| formula | case | method | remark | result |
|---|---|---|---|---|
| Ta-doped InGaZnO4 (R3m, 25% of Zn sites substituted, 3.1×10²¹ cm⁻³) | crystalline, separate Ga and Zn layers, periodic dopants (q = 0, site sym. m), undoped r2SCAN cell, w/o SOC | LAK on r²SCAN geometries | not checked against measurements; another form is close in energy, and other methods may prefer it; the mass is rough, as the band is strongly mixed | band velocity relative to the undoped band's (corrected for the array's band folding, at the Fermi surface) 0.92 |
| SiGe (F-43m) with P on 6.25% of the Ge sites (1.5×10²¹ cm⁻³) | ordered alloy, periodic array of neutral dopants, at the undoped r2SCAN lattice, no spin-orbit coupling | LAK on r²SCAN geometries | not checked against measurements | band velocity relative to the undoped band's (corrected for the array's band folding, at the Fermi surface) 0.98; spectral weight kept by the unfolded band (at the Fermi surface) 93 %; share of the band on P (at the Fermi surface) 7.2 %; share of the band on the replaced atom before doping (at the Fermi surface) 3.3 % |
| As-doped 2H-WS2 (P63/mmc) with 2.08% of S sites substituted (7.7×10²⁰ cm⁻³) | layered bulk, periodic dopants (q = 0), undoped r2SCAN+rVV10 cell, w/o SOC | HSE06 on r²SCAN+rVV10 geometries | not checked against measurements | band velocity relative to the undoped band's (corrected for the array's band folding, at the Fermi surface) 1; spectral weight kept by the unfolded band (at the Fermi surface) 92 %; share of the band on As (at the Fermi surface) 3.5 %; share of the band on the replaced atom before doping (at the Fermi surface) 0.7 % |
| Te-doped GaAs (F-43m, 3.4×10²⁰ cm⁻³, 1.56% of As sites substituted) | neutral dopants arranged periodically, fixed undoped r2SCAN cell, without spin-orbit interaction | DFT-r2SCAN | not checked against measurements | band velocity relative to the undoped band's (corrected for the array's band folding, at the Fermi surface) 1; spectral weight kept by the unfolded band (at the Fermi surface) 99 %; share of the band on Te (at the Fermi surface) 1.0 %; share of the band on the replaced atom before doping (at the Fermi surface) 0.6 % |